{"formula": "LiMoO2(AsO4)", "sg": "Pna2_1, #33", "xc": "DFT (r2SCAN)", "effective hole mass parallel to b [m_0]": 2.5, "hole effective mass along the a axis [m_0]": 6.7, "c-axis hole mass m_h,c [m_0]": 7.9}